formula; space group; case; functional; volume at 300 K by SCPH in a learned potential [Å³ per atom]
LiCaI3 (lithium calcium iodide); R-3c; temperature: 300; PET-OMAD, anharmonic (SCPH), at 300 K (on a structure that the potential relaxed and DFT didn't); 37.13